Simulation summary

[r2SCAN meta-GGA] ZrPtSi2 (#51), constrained to the TiPtSi2 lattice: DOS within ~0.2 eV of EF = 0.501 states/eV per atom
[r2SCAN meta-GGA] ZrTa2N3 (#164): DOS within ~0.2 eV of EF = 0.351 states/eV per atom
[GGA-PBEsol] Ni4MnCu3 (#139): DOS within ~0.2 eV of EF = 0.978 states/eV per atom, electron spin polarization in an energy window around EF = -23.44 %, largest on-site spin moment = 3.241 Bohr magnetons
[optB88-vdW] LaMn2SbBi (#156): DOS within ~0.2 eV of EF = 0.614 states/eV per atom, electron spin polarization in an energy window around EF = 6.12 %, largest on-site spin moment = 3.555 Bohr magnetons
[rev-vdW-DF2] WTaP2I2 (#187): DOS within ~0.2 eV of EF = 0.827 states/eV per atom
[GGA-PBE] FeNbTe4 (#10): DOS within ~0.2 eV of EF = 0.533 states/eV per atom, electron spin polarization in an energy window around EF = -31.92 %, largest on-site spin moment = 0.951 Bohr magnetons
[DFT-LDA] ZrAlN2 (#164): DOS within ~0.2 eV of EF = 0.246 states/eV per atom, ⟨vF⟩ = 6.944 10⁵ m/s
[PBE+D3(BJ)] In2Se2HI (#25): DOS within ~0.2 eV of EF = 0.521 states/eV per atom
[AM05] VNbO4 (I-4m2): DOS within ~0.2 eV of EF = 0.584 states/eV per atom, electron spin polarization in an energy window around EF = 90.06 %, largest on-site spin moment = 1.663 Bohr magnetons
[r2SCAN meta-GGA] CsCl-type BeCo: DOS within ~0.2 eV of EF = 0.867 states/eV per atom, ⟨vF⟩ = 3.478 10⁵ m/s, electron spin polarization in an energy window around EF = -77.87 %, largest on-site spin moment = 0.794 Bohr magnetons
[revPBE] TiSSe, nanosheet, uniaxial ΔL/L0 = -2.4% along the in-plane direction orthogonal to a shortest lattice vector: DOS within ~0.2 eV of EF = 0.175 states/eV per atom, strain energy = 4.383 meV atom⁻¹, 2D uniaxial stress σ (positive in tension) = -1.655 N/m
[GGA-PBE] TiMoCS (P-6m2): DOS within ~0.2 eV of EF = 0.464 states/eV per atom
[GGA-PBE] BaCo2As2 (#139): DOS within ~0.2 eV of EF = 0.811 states/eV per atom, electron spin polarization in an energy window around EF = 29.56 %, largest on-site spin moment = 0.392 Bohr magnetons
[GGA-PBE] Hf2CTe2 (#139) (remark: doubtful): DOS within ~0.2 eV of EF = 0.211 states/eV per atom
[GGA-PBE] YSc2Al2Sb5 (R3m): DOS within ~0.2 eV of EF = 0.411 states/eV per atom
[GGA-PBEsol] ThRu2Ge2 (#139): DOS within ~0.2 eV of EF = 0.492 states/eV per atom